Calculated properties

Calculations on the etch step (*N)(*O)2SiF + HF(g) + NH3(g) → (*N)(*O)SiF2 + *OH + NH3(g) (HF breaking the Si-O back bond, with NH3 as the proton's relay) on NH₂/OH/NH-terminated a-Si₂N₂O (1.7, 3.4 and 3.4 groups/nm², respectively) (at the Si that starts bonded to F at 1.59, O at 1.62, O at 1.62 and N at 1.70 Å, whose 1.62 Å bond breaks, 1.18 nm² cell) with RPBE//r2SCAN+rVV10 (remark: not checked against measurements; its edge-sharing tetrahedra may be unusually reactive; one patch of a glass that a learned potential made; one site of one small amorphous model; the surface is metastable, as it has a lower form) yield a reaction energy (from the separated reactants to the separated products) of 0.00 eV, a reaction energy (from the separated reactants to the adsorbed products, before desorption) of -0.46 eV and a desorption energy of the gaseous product of 0.46 eV.
Calculations on the recoil ejection of H from the surface of pristine Si(100) in the p(2×2) buckled-dimer reconstruction after an uptake of 6.8 HF nm⁻² (kick along the outward normal to the H atom, which has 1 H-Si bond to the surface and lies 1.88 Å below the highest atom, 1.18 nm² cell at 0 K) with r²SCAN (remark: Bader's method divides the host's own bonds unreliably) yield a mean Bader charge of the Si bonded to it (before the kick) of 0.71 e.
Calculations on F at the Σ3 (111)[11̄0] symmetric tilt grain boundary in bcc W (interstitial, 1.44 solute atoms per nm²) with LAK + Landauer transport (remark: the same calculation in r2SCAN missed its lab check on pure metals' clean boundaries; may not be converged) yield a specific resistance added to the clean boundary's of -0.13 fΩ m², a specific resistance of 1.54 fΩ m², a mean electron reflection probability of 53.2 % and a Landauer conductance per area of 0.3450 ×10¹⁵ S/m².
Calculations on the scandium–carbon complex (Sc_Si–Cᵢ) in 4H-SiC (on the quasi-cubic site of Si, net spin 0 μB at charge -1 and 1 μB at charge -2) with r²SCAN (remark: from an extrapolated curve; such barriers missed their lab check, and real ones can be far lower) yield a classical capture barrier from the configuration-coordinate curves (hole capture at charge -2) of 2.38 eV.
With TASK, we obtain for an extra oxygen atom in an interstitial position near the boundary between Al₂O₃ (amorphous) and In₂O₃(001) (bixbyite) (0.0 Å into the amorphous Al2O3 from interface 2, bonded to 1 Al + 1 In + 1 O at charge +2, bonded to 4 In at charge -2) (remark: one site in one model; shallow levels aren't counted; the defect moves or rebonds away from this site; its depth differs with its charge) a stable charge with the Fermi level at the VBM of bixbyite In2O3 of 2 e and a stable charge with the Fermi level at the CBM of bixbyite In2O3 of -2 e.
Calculations on bismuth on the tungsten site (Bi_W) in Si2 W1 (I4/mmm) with r²SCAN yield a Bader charge of Bi of 0.37 e, a magnetic moment of Bi of 0 μB, a relaxation volume of 19.5 Å³, a shortest Bi-Si distance of 2.78 Å and a shortest Bi-W distance of 3.21 Å.
Calculations on Zr(CH3NCH2)(N(CH3)2)2Cp adsorbed on Al-terminated D023-ZrAl3(110) with rev-vdW-DF2 yield a shortest bond from adsorbate Zr to surface Al of 3.08 Å, a shortest bond from adsorbate C to surface Al of 2.08 Å, a shortest bond from adsorbate N to surface Al of 2.00 Å, a longest Zr-C bond length within the adsorbate of 2.88 Å, a longest Zr-N bond length within the adsorbate of 2.41 Å and a longest C-N bond length within the adsorbate of 1.49 Å.
Calculations on a non-defective Si-O bond near the SiO₂-on-Si₀.₅Ge₀.₅(001) interface (Si₀.₅Ge₀.₅ strained to Si) (0.8 Å into the amorphous SiO2 from interface 1, total charge 0, reaction: Si-O + HF → Si-F + H-O) with RPBE + transition-state theory with a kT/h prefactor (remark: one path at one site in one model; an end point may not be fully relaxed; not checked against measurements) yield a log10 of the zero-point-corrected forward rate per second (at 125 °C) of -6.9, a log10 of the zero-point-corrected forward rate per second (at 400 °C) of 1.4, a log10 of the zero-point-corrected reverse rate per second (at 125 °C) of 9.9 and a log10 of the zero-point-corrected reverse rate per second (at 400 °C) of 11.4.
With r²SCAN, we obtain for rhenium on the gallium site (Re_Ga) in As1 Ga1 (in its lowest form at each charge) an isotropic principal value of the elastic dipole (positive if it expands the crystal) (charge +1, Fermi level at the valence band top) of 0.8 eV.
Calculations on an O atom (in ClH2OSi; bonded to H and Si; donating an H bond to O) of the adsorbed product of the step O-SiHCl2* + H2O → O-SiHCl(OH)* + HCl (earlier: SiHCl3 binds at O-H and loses Cl as HCl) on amorphous InGaZnO₄ with 6.9 OH groups/nm² (coverage 0.86 per nm²) with PBEsol ΔSCF on r2SCAN+rVV10 geometries (remark: its lab check passed, but had no case like this; one small patch, and a learned potential made the glass; the surface is metastable, as it has a lower form; the product may have lower forms) yield a core-level O 1s binding energy (from the vacuum level of the adsorbate-free surface, calibrated to one measured line) of 536.61 eV and a core-level O 1s binding-energy shift (relative to the substrate's own line) of 1.96 eV.
With PBEsol on HSE06 geometries, we obtain for Pd on Si's site in zinc-blende SiGe (F-43m) (an ordered alloy, charge +1, spin 1/2, about C3v symmetry) (remark: sensitive to the k-mesh) a net spin on all the Ge atoms of 0.52 electrons, a net spin on all the Pd atoms of 0.17 electrons and a net spin on all the Si atoms of 0.31 electrons.
Calculations on an In atom (bonded to 5 O; to 6 O without the defect; 2.02 Å from the defect) at an O vacancy holding one H (charge -1; as H on metal; the missing O was bonded to 1 In, 1 Ga and 1 Zn; nearest metals Zn at 1.5 Å, Ga at 1.8 Å, In at 2.0 Å, Ga at 2.7 Å and Zn at 3.5 Å) in amorphous mixed oxide of indium, gallium and zinc in the atomic proportions 2:1:1 with r²SCAN (remark: not checked against measurements; a learned potential made the glass; the structure isn't a minimum in HSE06; it may ionize in a larger cell; metals trap two of the electrons, and in HSE06 such forms are almost never as stable as charge +1; without the cell's charged background, about 0.2 eV higher per unit of positive charge; with the core hole its sign may differ) yield an initial-state In 1s binding-energy shift (relative to its element's mean in the defect-free film) of -0.10 eV and an initial-state In 1s binding-energy shift (relative to the same atom without the defect) of 0.58 eV.
Calculations on bromine on the selenium site (Br_Se) in antimonselite (Sb₂Se₃) (on the 4c site with 3 Sb neighbours at a mean 2.76 Å) with HSE yield a distance from the Br atom to its nearest neighbour, Sb (charge +1) of 2.89 Å, a displacement of the Br atom from the lattice site (charge +1) of 0.11 Å, a distance from the Br atom to its nearest neighbour, Sb (charge -1) of 2.85 Å and a displacement of the Br atom from the lattice site (charge -1) of 0.14 Å.
With r2SCAN+rVV10//rev-vdW-DF2, we obtain for the reaction chd* → cyclo[CH2CHCHCHCHCH]* + H* on Rh(111) precovered with 1.9 acac per nm² (1.57 nm² cell, acac: acetylacetonate, chd: 1,3-cyclohexadiene) (remark: the same calculation in rev-vdW-DF2 missed its lab check on clean surfaces' barriers; the slab's lower magnetic state isn't used; the clean surface's cell may differ in width; the clean surface's value is doubtful) an energy of the transition state less that on the clean surface, both relative to the gas of 0.23 eV.
Calculations on the reaction GeH4(g) + NH2* → NH(GeH3)* + H2(g) (exchange with a surface group; the two bonds swap partners) at a surface Ga atom on GaN(0001) surface with spectator H adatoms away from the reaction site (H on three top atoms in four, a neighbouring Ga bears H, 1.05 nm² cell) with RPBE//r2SCAN+rVV10 (remark: not checked against measurements; the surface rearranged as it relaxed) yield an activation barrier (from an intermediate) of 1.30 eV, a transition-state energy (relative to the separated reactants) of 0.79 eV and a reverse barrier (from an intermediate) of 0.90 eV.
Calculations on interstitial B at the Lomer edge dislocation in C (Fd-3m) (Burgers vector 1/2⟨110⟩, line along ⟨110⟩, glide plane (001), core structure: 5/7 ring, one defect per 10.1 Å of line) with r²SCAN (remark: the crystal between the cell's cores is strongly sheared) yield a distance from B to its nearest atom (in the bulk, charge -1) of 1.59 Å, a Löwdin charge of B (in the bulk, charge -1) of -0.04 e and a Hirshfeld moment of B (in the bulk, charge -1) of 0.01 μB.
Calculations on the oxygen–oxygen complex (Oᵢ–Oᵢ) in o-HfO₂ (Pca2₁) (charge -1, spin 1/2, about C1 symmetry, nucleus: O with 3 Hf at 2.04 to 2.17 Å, 2.51 Å from the atom with the most spin) with HSE (remark: this charge is never the stable one; the electron may be partly the host's own) yield a net p spin on the atom (in its PAW sphere) of 0.027 electrons.
Calculations on an O atom (bonded to 4 In; 2.61 Å from the defect) at an O vacancy with one H 2.3 Å away (charge -1; as H on metal; the missing O was bonded to 3 In and 1 Ga; the metals nearest to the vacant site are Ga at 1.8 Å, In at 2.1 Å, In at 2.3 Å, In at 2.7 Å and Zn at 3.0 Å) in amorphous mixed oxide of indium, gallium and zinc in the atomic proportions 3:1:2 with r²SCAN (remark: not checked against measurements; a learned potential made the glass; the structure isn't a minimum in HSE06; it may ionize in a larger cell; metals trap two of the electrons, and in HSE06 such forms are almost never as stable as charge +1; without the cell's charged background, about 0.2 eV higher per unit of positive charge; with the core hole its sign may differ) yield an initial-state O 1s binding-energy shift (relative to its element's mean in the defect-free film) of -0.32 eV and an initial-state O 1s binding-energy shift (relative to the same atom without the defect) of -0.29 eV.
With GGA-PBEsol, we obtain for Cu diffusion along the coincidence interface of Ru(0001) with Si-terminated 3C-SiC(111) (matched at 4:3 surface cells, rotated by 30°, SiC strained by 1.4% and 1.4%) (remark: the same calculation in r2SCAN missed its lab check; an idealized interface; metastable, as the host can rebuild around the defect) a segregation energy from its most stable site in bulk Ru (negative if bound) of -0.78 eV.
Calculations on H₃O⁺-mediated hydrolysis of the Si–O bond of Si(OH)₃-OH in water (no further explicit waters, etchant at 1 mol/L, associative path) with LC-ωPBE-D3(BJ)/SMD//B3LYP-D4 (remark: this method missed its lab check; with so few waters the barrier may be far off) yield a Gibbs energy barrier at 25 °C (largest rise from the reactants or any minimum reached first) of 49.8 kJ/mol and a log10 of the Eyring rate per bond in s⁻¹ (25 °C, 1 mol/L of etchant) of 4.1.
Calculations on an interstitial iodine atom (Iᵢ) in Ni1 Si1 (Pnma) (most stable site, I taken from I2 gas) with RPBE on rescaled r2SCAN geometries (remark: not checked against measurements; the lowest interstitial has a host atom off its site, which may take a high barrier to reach; the small cell strains the interstitial, raising its energy) yield a solution energy (without zero-point energy) of 6.53 eV and a solution energy (with zero-point energy from r2SCAN) of 6.55 eV.
With RPBE on r2SCAN+rVV10 geometries, we obtain for one Pb atom on a free-standing 1H-MoS₂ sheet with an O impurity on one S site of the upper surface (remark: not checked against measurements; assumes that the spin changes freely) a barrier to pass through the sheet from where it lands (from above) of 7.44 eV and a barrier to pass through the sheet from where it lands (from below) of 7.46 eV.
Calculations on a surface Cu atom (bonded to O, and to C of the adsorbate; 0.5 Å below the adsorbate-free surface's top heavy atom) beside intact adsorbed Mo(CO)6 on clean (111)-oriented Cu₂O surface (coverage 0.81 per nm²) with HSE06 ΔSCF on r2SCAN+rVV10 geometries (remark: its lab check passed, but had no case like this; another termination may be more stable; the surface is metastable, as it has a lower form; partly dissociated, with a bond stretched by over 18%; includes a rearrangement of the slab; its calibration, in a metal, may not carry over; a bond of the surface opens; less sure, as electrons probably drifted into a level that the hole pulls down; less sure for a transition metal in a compound) yield a core-level Cu 2p3/2 binding energy (from the vacuum level of the adsorbate-free surface, calibrated to one measured line) of 938.46 eV.
With rev-vdW-DF2//r2SCAN+rVV10, we obtain for SiH₂Cl₂ on NH₂/H-terminated AlN(101̄0), one NH₂ per top Al and one H per top N (coverage 1.08 per nm², intact) (remark: not checked against measurements; partly dissociated, with a bond stretched by over 18%) an adsorption energy (negative if bound) of -0.88 eV.